{"formula": "LaScAl2", "sg": "P4/mmm", "case": "(110) surface, 10.0 Å film", "xc": "hybrid DFT (HSE06)", "calculated Eg [eV]": 0.00}
{"formula": "SrMo3W3S8", "sg": "P1", "xc": "DFT (PBEsol)", "average volume per atom [Å3/atom]": 18.4}